Calculations on a two-dimensional crystal of TiBr3 in P-1, No. 2 (1-layer slab) with PBE+D3(BJ) yield a cleavage energy E_cl of 0.25 J/m^2.
As measured, SiO2 (amorphous) has an ionisation energy of 9.4 eV. With revTPSS, we obtain for the (100) surface of SiO2 in P21 (4.4 Å film) an ionization potential (IP) of 8.39 eV.
With DFT-LDA, we obtain for the (10-10) surface of Mg2Sn in P-62m (4.9 Å film) a surface energy of 0.56 J/m^2.
Calculations on a sheet of MgCdHg2Br8 with DFT (PBEsol) yield a calculated electronic band gap of 2.15 eV.
Calculations on the (11-20) surface of AlBP2 in P3m1 (7.0 Å film) with HSE06@PBE yield an E_vac − E_CBM of 3.75 eV.
With DFT (PBE), we obtain for Ga replacing Sn in a sheet of ZrSnS4 (Ga doping level: 25%) a calculated widest gap in the density of states around E_F of 0.571 eV and a calculated electronic gap between occupied and empty levels of 0.000 eV.
With PBE+D3(BJ), we obtain for ZrVS2Se2 in Pm an a of 5.772 angstrom, a length of lattice vector b of 3.475 angstrom, a c of 6.033 angstrom, a theoretical density of 4.998 g/cm3, an average nearest-neighbor distance of 2.456 angstrom and a cell angle beta (conventional cell) of 90.05 degrees.
Calculations on the (010) surface plane of Ge5Si in Imm2, No. 44 (H-capped slab of thickness 6.0 Å) with DFT (PBEsol) yield an E_vac − E_CBM of 3.39 eV.
Measurements on bulk PbS (rocksalt, Fm-3m) find a smallest direct gap of 0.41 eV (300 K, direct). With DFT (PBEsol), we obtain for the (110) surface of galena (PbS) in Fm-3m (12.5 Å film) a calculated min. direct gap of 0.952 eV.
With HSE06@PBE, we obtain for the (11-20) surface of MgHgSeTe in R3m (6.7 Å film) an ionization potential (IP) of 5.78 eV.
With DFT (PBE), we obtain for P replacing Sb in AlSb in F-43m, No. 216 (on 1 of 16 sublattice sites) (remark: doubtful: it includes the strain energy of another functional's geometry) a substitution energy E_sub of -0.56 eV.
With B3LYP, we obtain for As substituting for Se (site 3 of 3) in W3MoSe6Te2 in Pmm2 (1 in 12) a calculated electronic gap between occupied and empty levels of 0.000 eV.